Computed values

At the r²SCAN+rVV10, from the Fermi surface level, tetragonal PbPd₂Lu₂ in #127 shows a direction-averaged plasma frequency of 4.71 eV.
According to r²SCAN, from the Fermi surface, orthorhombic RhYSi₂ in #71 has a direction-averaged plasma frequency of 3.26 eV.
According to r²SCAN, from the Fermi surface, W3P in I-42m has a direction-averaged plasma frequency of 2.86 eV.
At the r²SCAN+rVV10, from the Fermi surface level, tetragonal InZr₅Sb₂ in #140 shows a direction-averaged plasma frequency of 2.62 eV.